Calculated properties

RPBE//rev-vdW-DF2 gives cyclic surface species [C(C(CH2)2)CH(O)CHC(CH2)CHCH] on Ru(0001) (remark: the same calculation in rev-vdW-DF2 missed its lab check) a formation energy (against CH4(g), H2O(g) and H2(g)) of 11.62 eV. RPBE predicts that a monovacancy (V_Mo) in Mo (No. 229) (remark: the same calculation in r2SCAN missed its lab check on diffusion in compounds, but not in pure metals) has a formation energy of 2.79 eV.